DFT results

Compound & Symmetry & System & Theory & Remark & Result & expt. \\
\hline
wurtzite BeS & #186 & - & PBEsol on HSE06 bands + spin-orbit coupling & doubtful & direction-averaged μ_e at 300 K 633.7 cm²/Vs; electron mobility in the ab plane at 300 K 508.8 cm²/Vs; c-axis electron mobility at 300 K 883.4 cm²/Vs; 300 K hole mobility μ_p, avg. over crystal directions 173.8 cm²/Vs; basal-plane μ_p at 300 K 196.5 cm²/Vs & - \\
zinc-blende InP & #216 & biaxial ε_∥ = +1%, (110) plane & PBEsol on HSE06 bands + spin-orbit coupling & - & direction-averaged μ_e at 300 K 3919 cm²/Vs; mean electron mobility in the plane of strain at 300 K 3951 cm²/Vs; out-of-plane component of the electron mobility μ_n under in-plane strain (300 K) 3855 cm²/Vs; 300 K hole mobility μ_p, avg. over crystal directions 266.8 cm²/Vs; mean μ_p within the strained plane at T = 300 K 128.4 cm²/Vs; hole mobility μ_h normal to the plane of strain at 300 K 543.5 cm²/Vs & unstrained InP (F-43m): hole mobility = 150 cm²/(V s) (low-field); unstrained InP (sphalerite, F-43m): electron mobility = 4600 cm²/(V s) (298 K) \\